With r²SCAN, we obtain for the (201) surface of NaHfPd6 (space group P4/mmm) a work function of 4.09 eV. Calculations on Ba₈BiV₁₅O₆₄Se₈ (space group Pm, #6) with HSE06 yield a theoretical band gap of 2.91 eV. Calculations on Ag2TeCl6 (space group R-3) with G0W0 with spin-orbit coupling yield a theoretical band gap of 3.84 eV. Calculations on Nb₃ScO₆ (space group P6₃22, #182) with r2SCAN0 yield a theoretical least direct gap of 2.77 eV, a density of 5.97 g/cm³ and an energy above competing phases of -40 meV/atom. With PBEsol, we obtain for B2 ScPt (space group Pm-3m) a shear modulus of 45 GPa and a Young's modulus of 122 GPa. With HSE06, we obtain for Ga₇Ag₈GdO₈S₈ (space group P1, #1) a theoretical band gap of 1.46 eV. Calculations on TlLaTiO4 (space group P4/nmm) with HSE06 yield a theoretical least direct gap of 3.58 eV and a theoretical band gap with spin-orbit coupling of 3.37 eV. Calculations on a (110)-oriented SnMnCo₂ surface (space group Fm-3m, #225) with r²SCAN yield a surface energy of 1.75 J/m2. With PBEsol, we obtain for Hf2Ru (space group P-3m1) a volume of 17.8 Å³/atom. With r²SCAN, we obtain for Tl4RhRu3O14 (space group Pmna) an energy to give off O2 of 2.00 eV per molecule and a mass that the first step gives off as O2 of 1.2 %. With r²SCAN, we obtain for Dy2Ge3O9 (space group P-1) (remark: 4f moments left out) a magnetic moment of 0.00 μB/atom. Calculations on Ba₃NTe (space group Cmcm, #63) with PBEsol yield a density of 5.42 g/cm³, an energy above competing phases of 71 meV/atom and a states at Fermi level of 0.36 per eV per atom. Calculations on SnMgLi₂Se₄ (space group P2₁2₁2₁, #19) with r2SCAN+rVV10 yield a density of 3.76 g/cm³, an energy above competing phases of 43 meV/atom and a cohesive energy of 3.46 eV/atom. Measurements on SnMgLi2Se4 (orthorhombic) find a density of 3.867 g/cm³ (calculated from X-ray cell). With r2SCAN+rVV10, we obtain for Zn3IO5F3 (space group Cmmm) a volume of 11.2 Å³/atom. Calculations on a neutral S vacancy defect in Cu₂C₃S₃ (space group P-1, #2) with r²SCAN yield a change of the net moment by a vacancy of 0.00 μB. With HSE06, we obtain for Sn₂RaO₅ (space group C2/c, #15) a volume of 16.9 Å³/atom.